1. Pr2SeS2 (P-3m1, #164): HSE06 hybrid DFT (remark: 4f levels left out) calculated bandgap energy 2.7 eV